First-principles data

r2SCAN + Boltzmann transport with a constant relaxation time run on LaAuSn (space group P63mc), r2SCAN structure (remark: this method missed its lab check on Hall coefficients for a constant mean free path; its Fermi surface is small, so slight doping could change this greatly) finished: ordinary Hall effect (OHE) coefficient in a weak a-axis magnetic field at 295 K (negative for electrons) = 399 ×10⁻¹⁰ m³/C, ordinary part of the weak-field Hall coefficient at 295 K for H//c (R_H < 0 if electron-like) = 636 ×10⁻¹⁰ m³/C, direction-averaged ordinary low-field Hall coefficient R_H at 295 K (negative for electrons) = 478 ×10⁻¹⁰ m³/C
HSE06 + Boltzmann transport with a constant mean free path run on orthorhombic Li7Sn2 (space group Cmmm), relaxed using the r2SCAN functional, c the shortest axis and b the longest (remark: the same calculation in r2SCAN missed its lab check; a component's sign depends on the scattering that is assumed; so anisotropic that a polycrystal's value can lie far from the mean) finished: ordinary Hall effect (OHE) coefficient in a weak a-axis magnetic field at 295 K (negative for electrons) = -13.0 ×10⁻¹⁰ m³/C, 295 K ordinary Hall coeff. (low field, B along b, − for electrons, + for holes) = -10.5 ×10⁻¹⁰ m³/C, ordinary part of the weak-field Hall coefficient at 295 K for H//c (R_H < 0 if electron-like) = -16.5 ×10⁻¹⁰ m³/C, direction-averaged ordinary low-field Hall coefficient R_H at 295 K (negative for electrons) = -13.3 ×10⁻¹⁰ m³/C
r2SCAN + Boltzmann transport with a constant relaxation time run on orthorhombic LuPdGa (space group Pnma), r2SCAN-relaxed structure, b < a < c (remark: this method missed its lab check on Hall coefficients for a constant mean free path; a component's sign depends on the scattering that is assumed; may not be converged; so anisotropic that a polycrystal's value can lie far from the mean) finished: ordinary Hall effect (OHE) coefficient in a weak a-axis magnetic field at 295 K (negative for electrons) = 2.35 ×10⁻¹⁰ m³/C, 295 K ordinary Hall coeff. (low field, B along b, − for electrons, + for holes) = 0.157 ×10⁻¹⁰ m³/C, ordinary part of the weak-field Hall coefficient at 295 K for H//c (R_H < 0 if electron-like) = -0.126 ×10⁻¹⁰ m³/C, direction-averaged ordinary low-field Hall coefficient R_H at 295 K (negative for electrons) = 0.795 ×10⁻¹⁰ m³/C
r2SCAN + spin-orbit coupling + Boltzmann transport with a constant relaxation time run on FeB-type YPt, relaxed using the r2SCAN functional, b the shortest axis and a the longest (remark: the same calculation in r2SCAN missed its lab check on Hall coefficients for a constant mean free path; a component's sign depends on the scattering that is assumed) finished: ordinary Hall effect (OHE) coefficient in a weak a-axis magnetic field at 295 K (negative for electrons) = 1.62 ×10⁻¹⁰ m³/C, 295 K ordinary Hall coeff. (low field, B along b, − for electrons, + for holes) = -2.65 ×10⁻¹⁰ m³/C, ordinary part of the weak-field Hall coefficient at 295 K for H//c (R_H < 0 if electron-like) = 1.36 ×10⁻¹⁰ m³/C, direction-averaged ordinary low-field Hall coefficient R_H at 295 K (negative for electrons) = 0.111 ×10⁻¹⁰ m³/C
r2SCAN + spin-orbit coupling + Boltzmann transport with a constant mean free path run on hexagonal SrTl2 (space group P6_3/mmc), cell and coordinates from the r²SCAN meta-GGA (remark: the same calculation in r2SCAN missed its lab check) finished: ordinary Hall effect (OHE) coefficient in a weak a-axis magnetic field at 295 K (negative for electrons) = -49.7 ×10⁻¹⁰ m³/C, ordinary part of the weak-field Hall coefficient at 295 K for H//c (R_H < 0 if electron-like) = -31.7 ×10⁻¹⁰ m³/C, direction-averaged ordinary low-field Hall coefficient R_H at 295 K (negative for electrons) = -43.7 ×10⁻¹⁰ m³/C
PBEsol + Boltzmann transport with a constant relaxation time run on cubic Cs2AgAuCl6 (space group Fm-3m), cell and coordinates from the r²SCAN meta-GGA (remark: the same calculation in r2SCAN missed its lab check on Hall coefficients for a constant mean free path; without dispersion, so weakly bound layers or chains may lie too far apart; the mean Hall coefficient's sign depends on the scattering that is assumed) finished: normal Hall coefficient at 295 K (low field, negative for n-type conduction) = 5.75 ×10⁻¹⁰ m³/C
PBEsol + Boltzmann transport with a constant mean free path run on cubic Laves phase ZrNi2, cell and coordinates from the r²SCAN meta-GGA (remark: the same calculation in r2SCAN missed its lab check; the lattice has imaginary phonons at 295 K in one or more functionals; the mean Hall coefficient's sign depends on the scattering that is assumed) finished: normal Hall coefficient at 295 K (low field, negative for n-type conduction) = -0.696 ×10⁻¹⁰ m³/C
HSE06 + Boltzmann transport with a constant relaxation time run on D019 MoRh3 (space group P63/mmc), r2SCAN structure (remark: the same calculation in r2SCAN missed its lab check on Hall coefficients for a constant mean free path) finished: ordinary Hall effect (OHE) coefficient in a weak a-axis magnetic field at 295 K (negative for electrons) = 3.12 ×10⁻¹⁰ m³/C, ordinary part of the weak-field Hall coefficient at 295 K for H//c (R_H < 0 if electron-like) = 7.45 ×10⁻¹⁰ m³/C, direction-averaged ordinary low-field Hall coefficient R_H at 295 K (negative for electrons) = 4.57 ×10⁻¹⁰ m³/C
LAK + Boltzmann transport with a constant mean free path run on ZrCuSn (space group Pnma), r2SCAN structure, axes b < a < c (remark: the same calculation in r2SCAN missed its lab check; so anisotropic that a polycrystal's value can lie far from the mean) finished: ordinary Hall effect (OHE) coefficient in a weak a-axis magnetic field at 295 K (negative for electrons) = 15.2 ×10⁻¹⁰ m³/C, 295 K ordinary Hall coeff. (low field, B along b, − for electrons, + for holes) = 4.31 ×10⁻¹⁰ m³/C, ordinary part of the weak-field Hall coefficient at 295 K for H//c (R_H < 0 if electron-like) = -2.39 ×10⁻¹⁰ m³/C, direction-averaged ordinary low-field Hall coefficient R_H at 295 K (negative for electrons) = 5.70 ×10⁻¹⁰ m³/C
r2SCAN + spin-orbit coupling + Boltzmann transport with a constant relaxation time run on L12 ZrRh3 (space group Pm-3m), cell and coordinates from the r²SCAN meta-GGA (remark: the same calculation in r2SCAN missed its lab check on Hall coefficients for a constant mean free path) finished: normal Hall coefficient at 295 K (low field, negative for n-type conduction) = 1.85 ×10⁻¹⁰ m³/C
r2SCAN + spin-orbit coupling + Boltzmann transport with a constant relaxation time run on tetragonal CaRh2Ge2 (space group I4/mmm), cell and coordinates from the r²SCAN meta-GGA (remark: the same calculation in r2SCAN missed its lab check on Hall coefficients for a constant mean free path; the mean Hall coefficient's sign depends on the scattering that is assumed) finished: ordinary Hall effect (OHE) coefficient in a weak a-axis magnetic field at 295 K (negative for electrons) = 4.11 ×10⁻¹⁰ m³/C, ordinary part of the weak-field Hall coefficient at 295 K for H//c (R_H < 0 if electron-like) = -0.694 ×10⁻¹⁰ m³/C, direction-averaged ordinary low-field Hall coefficient R_H at 295 K (negative for electrons) = 2.51 ×10⁻¹⁰ m³/C
r2SCAN + spin-orbit coupling + Boltzmann transport with a constant mean free path run on tetragonal Ir5Sn7 (space group I4mm), cell and coordinates from the r²SCAN meta-GGA (remark: the same calculation in r2SCAN missed its lab check) finished: ordinary Hall effect (OHE) coefficient in a weak a-axis magnetic field at 295 K (negative for electrons) = 12.6 ×10⁻¹⁰ m³/C, ordinary part of the weak-field Hall coefficient at 295 K for H//c (R_H < 0 if electron-like) = 10.7 ×10⁻¹⁰ m³/C, direction-averaged ordinary low-field Hall coefficient R_H at 295 K (negative for electrons) = 12.0 ×10⁻¹⁰ m³/C
r2SCAN + Boltzmann transport with a constant mean free path run on orthorhombic SrZn5 (space group Pnma), relaxed using the r2SCAN functional, b the shortest axis and a the longest (remark: this method missed its lab check; a component's sign depends on the scattering that is assumed) finished: ordinary Hall effect (OHE) coefficient in a weak a-axis magnetic field at 295 K (negative for electrons) = 3.85 ×10⁻¹⁰ m³/C, 295 K ordinary Hall coeff. (low field, B along b, − for electrons, + for holes) = 2.75 ×10⁻¹⁰ m³/C, ordinary part of the weak-field Hall coefficient at 295 K for H//c (R_H < 0 if electron-like) = 4.17 ×10⁻¹⁰ m³/C, direction-averaged ordinary low-field Hall coefficient R_H at 295 K (negative for electrons) = 3.59 ×10⁻¹⁰ m³/C
r2SCAN + spin-orbit coupling + Boltzmann transport with a constant relaxation time run on Lu2Ni12As7 (space group P-6), r2SCAN structure (remark: the same calculation in r2SCAN missed its lab check on Hall coefficients for a constant mean free path; so anisotropic that a polycrystal's value can lie far from the mean) finished: ordinary Hall effect (OHE) coefficient in a weak a-axis magnetic field at 295 K (negative for electrons) = 3.44 ×10⁻¹⁰ m³/C, ordinary part of the weak-field Hall coefficient at 295 K for H//c (R_H < 0 if electron-like) = 13.2 ×10⁻¹⁰ m³/C, direction-averaged ordinary low-field Hall coefficient R_H at 295 K (negative for electrons) = 6.69 ×10⁻¹⁰ m³/C
r2SCAN + Boltzmann transport with a constant relaxation time run on orthorhombic ZrAu4 (space group Pnma), r2SCAN-relaxed structure, b < a < c (remark: this method missed its lab check on Hall coefficients for a constant mean free path) finished: ordinary Hall effect (OHE) coefficient in a weak a-axis magnetic field at 295 K (negative for electrons) = -7.15 ×10⁻¹⁰ m³/C, 295 K ordinary Hall coeff. (low field, B along b, − for electrons, + for holes) = -7.50 ×10⁻¹⁰ m³/C, ordinary part of the weak-field Hall coefficient at 295 K for H//c (R_H < 0 if electron-like) = -4.30 ×10⁻¹⁰ m³/C, direction-averaged ordinary low-field Hall coefficient R_H at 295 K (negative for electrons) = -6.32 ×10⁻¹⁰ m³/C
HSE06 + Boltzmann transport with a constant relaxation time run on hexagonal LuOs3B2 (space group P6/mmm), cell and coordinates from the r²SCAN meta-GGA (remark: the same calculation in r2SCAN missed its lab check on Hall coefficients for a constant mean free path; the mean Hall coefficient's sign depends on the scattering that is assumed) finished: ordinary Hall effect (OHE) coefficient in a weak a-axis magnetic field at 295 K (negative for electrons) = 1.40 ×10⁻¹⁰ m³/C, ordinary part of the weak-field Hall coefficient at 295 K for H//c (R_H < 0 if electron-like) = 2.22 ×10⁻¹⁰ m³/C, direction-averaged ordinary low-field Hall coefficient R_H at 295 K (negative for electrons) = 1.67 ×10⁻¹⁰ m³/C
r2SCAN + Boltzmann transport with electron-phonon scattering run on cubic ScRh3 (space group Pm-3m) (remark: this method missed its lab check on Hall coefficients for a constant mean free path) finished: normal Hall coefficient at 295 K (low field, negative for n-type conduction) = 2.15 ×10⁻¹⁰ m³/C, lattice-scattering-limited Hall mobility at 295 K = 15 cm²/Vs
PBEsol + Boltzmann transport with a constant relaxation time run on A15 Mo3Al, cell and coordinates from the r²SCAN meta-GGA (remark: the same calculation in r2SCAN missed its lab check on Hall coefficients for a constant mean free path; the mean Hall coefficient's sign depends on the scattering that is assumed) finished: normal Hall coefficient at 295 K (low field, negative for n-type conduction) = 0.214 ×10⁻¹⁰ m³/C
LAK + Boltzmann transport with a constant relaxation time run on ψ-Au3In2, cell and coordinates from the r²SCAN meta-GGA (remark: the same calculation in r2SCAN missed its lab check on Hall coefficients for a constant mean free path; the lattice has imaginary phonons at 295 K in one or more functionals) finished: ordinary Hall effect (OHE) coefficient in a weak a-axis magnetic field at 295 K (negative for electrons) = 1.30 ×10⁻¹⁰ m³/C, ordinary part of the weak-field Hall coefficient at 295 K for H//c (R_H < 0 if electron-like) = 0.895 ×10⁻¹⁰ m³/C, direction-averaged ordinary low-field Hall coefficient R_H at 295 K (negative for electrons) = 1.17 ×10⁻¹⁰ m³/C
RPBE + Boltzmann transport with electron-phonon scattering run on cubic Li (space group Fm-3m) (remark: the same calculation in r2SCAN missed its lab check on Hall coefficients for a constant mean free path) finished: normal Hall coefficient at 295 K (low field, negative for n-type conduction) = -1.26 ×10⁻¹⁰ m³/C, lattice-scattering-limited Hall mobility at 295 K = 14 cm²/Vs
r2SCAN + spin-orbit coupling + Boltzmann transport with a constant mean free path run on tetragonal ZrH2, cell and coordinates from the r²SCAN meta-GGA (remark: the same calculation in r2SCAN missed its lab check) finished: ordinary Hall effect (OHE) coefficient in a weak a-axis magnetic field at 295 K (negative for electrons) = -1.23 ×10⁻¹⁰ m³/C, ordinary part of the weak-field Hall coefficient at 295 K for H//c (R_H < 0 if electron-like) = -9.40 ×10⁻¹⁰ m³/C, direction-averaged ordinary low-field Hall coefficient R_H at 295 K (negative for electrons) = -3.95 ×10⁻¹⁰ m³/C
HSE06 + Boltzmann transport with a constant mean free path run on HfV2H4 (space group I41/a), r2SCAN structure (remark: the same calculation in r2SCAN missed its lab check) finished: ordinary Hall effect (OHE) coefficient in a weak a-axis magnetic field at 295 K (negative for electrons) = 0.630 ×10⁻¹⁰ m³/C, ordinary part of the weak-field Hall coefficient at 295 K for H//c (R_H < 0 if electron-like) = -3.77 ×10⁻¹⁰ m³/C, direction-averaged ordinary low-field Hall coefficient R_H at 295 K (negative for electrons) = -0.835 ×10⁻¹⁰ m³/C
r2SCAN + Boltzmann transport with a constant relaxation time run on trigonal Pd13Tl9 (space group P-3m1), cell and coordinates from the r²SCAN meta-GGA (remark: this method missed its lab check on Hall coefficients for a constant mean free path; a component's sign depends on the scattering that is assumed) finished: ordinary Hall effect (OHE) coefficient in a weak a-axis magnetic field at 295 K (negative for electrons) = -5.59 ×10⁻¹⁰ m³/C, ordinary part of the weak-field Hall coefficient at 295 K for H//c (R_H < 0 if electron-like) = -0.808 ×10⁻¹⁰ m³/C, direction-averaged ordinary low-field Hall coefficient R_H at 295 K (negative for electrons) = -4.00 ×10⁻¹⁰ m³/C
LAK + Boltzmann transport with a constant mean free path run on PdAl (space group P213), r2SCAN structure (remark: the same calculation in r2SCAN missed its lab check) finished: normal Hall coefficient at 295 K (low field, negative for n-type conduction) = 6.77 ×10⁻¹⁰ m³/C